At the r²SCAN ΔSCF on r²SCAN+rVV10 geometries level, a C atom (in C9H24N3Zr; bonded to 3 H and N; one of 3 alike) of the adsorbed product of the step O-H* + Zr(NEtMe)4 → O-Zr(NEtMe)3* + HNEtMe on hydroxylated (0001) surface of hexagonal La2O3 with 10.0 OH groups per nm² (surface coverage 0.83 nm⁻²) (remark: not checked against measurements; one of several forms of this termination; the surface is metastable, as it has a lower form; the product may have lower forms) shows an initial-state part of the C 1s shift (relative to C bonded to 3 H and N in gaseous Zr(NEtMe)4, a mean over 4 such atoms) of -0.67 eV.
At the r²SCAN ΔSCF on r²SCAN+rVV10 geometries level, a C atom (in C4H12N2Sb; bonded to 3 H and N; one of 4 alike) of the adsorbed product of the step O-H* + Sb(NMe2)3 → O-Sb(NMe2)2* + HNMe2 on α-cristobalite SiO2(101) slab with single (Q3) silanols at a coverage of 4.9 nm⁻² (surface coverage 0.61 nm⁻²) (remark: not checked against measurements; the product may have lower forms) shows an initial-state part of the C 1s shift (relative to C bonded to 3 H and N in gaseous Sb(NMe2)3) of 0.73 eV.
At the r²SCAN ΔSCF on r²SCAN+rVV10 geometries level, a C atom (bonded to 3 H and C; one of 3 alike) of intact adsorbed dicobalt hexacarbonyl tert-butylacetylene on hydroxylated monoclinic ZrO2(-111), with 4.5 bridging OH per nm² (coverage 0.75 per nm²) (remark: not checked against measurements; at best metastable, as a reacted form is lower) shows an initial-state part of the C 1s shift (relative to C bonded to 3 H and C in gaseous CCTBA) of 0.04 eV.